| formula | system | theory | remark | Hf 4f7/2 binding energy shift relative to the substrate peak [eV] | initial-state term of ΔE_B(Hf 4f7/2) relative to the substrate line [eV] | screening component of the substrate-referenced hafnium 4f7/2 binding-energy shift [eV] |
|---|---|---|---|---|---|---|
| hydroxylated m-HfO2(-111) with 2.3 terminal OH, 2.3 bridging OH and 2.3 H2O per nm² | surface Hf atom (bonded to 6 O, and to O of the adsorbate; 2.0 Å below the adsorbate-free surface's top heavy atom) beside intact adsorbed Mo(CO)6, at a coverage of 0.76/nm² | r2SCAN ΔSCF on r2SCAN+rVV10 geometries | its lab check passed, but had no case like this; less sure for a transition metal in a compound | 0.31 | 0.22 | 0.09 |